Q: What does DFT (r2SCAN) give for In1 Pd2 Ti2 [P4/mbm]?
A: The interband ε2 (0.5 eV) is 37, the interband ε2 (0.75 eV) is 36, the interband ε2 (1 eV) is 46, the interband ε2 (1.25 eV) is 37, the interband ε2 (1.5 eV) is 33 and the interband ε2 (2 eV) is 26.

Q: What does DFT (r2SCAN) give for Al2 Pt2 Zn1 [P4/mbm]?
A: The interband ε2 (0.5 eV) is 49, the interband ε2 (0.75 eV) is 45, the interband ε2 (1 eV) is 29, the interband ε2 (1.25 eV) is 32, the interband ε2 (1.5 eV) is 28 and the interband ε2 (2 eV) is 20.

Q: What does DFT (r2SCAN) give for Co3 Ni1 [Pmmn]?
A: The interband ε2 (3 eV) is 15 and the interband ε2 (5 eV) is 4.1.

Q: What does DFT (r2SCAN) give for Hf4 In1 N3 [P6₃/mmc]?
A: The interband ε2 (3 eV) is 9.2 and the interband ε2 (5 eV) is 5.1.

Task: estimate the DFT (r2SCAN) result for LaScSn [I4/mmm].
Answer: interband ε2 (0.5 eV) 20, interband ε2 (0.75 eV) 19, interband ε2 (1 eV) 17, interband ε2 (1.25 eV) 18, interband ε2 (1.5 eV) 22 and interband ε2 (2 eV) 16

Q: What does r²SCAN+rVV10 give for tetragonal CoSe [P4/nmm]?
A: The interband ε2 (3 eV) is 9.1 and the interband ε2 (5 eV) is 5.3.

Task: estimate the DFT (r2SCAN) result for Ga4 La2 Ni1 Pd3 [P-4m2].
Answer: interband ε2 (3 eV) 8.0 and interband ε2 (5 eV) 6.2

Task: estimate the DFT (r2SCAN) result for TaWFe4 [F-43m].
Answer: interband ε2 (0.5 eV) 94, interband ε2 (0.75 eV) 73, interband ε2 (1 eV) 57, interband ε2 (1.25 eV) 40, interband ε2 (1.5 eV) 31 and interband ε2 (2 eV) 32